[PET-OMat-S (machine-learned potential)] BeSc2P2S (P-6m2): volume = 21.3 Å³/atom
[rigid-ion Morse (force field)] ordered Sn0.5Si0.5O2 (P21/c), at 2.5 GPa: volume = 10.0 Å³/atom
[PBE+U] VNi4ZnO8 (F-43m): volume = 10.6 Å³/atom
[PBEsol] WMo2N3 (C2/m), +2% biaxial strain in the (001) plane: volume = 10.1 Å³/atom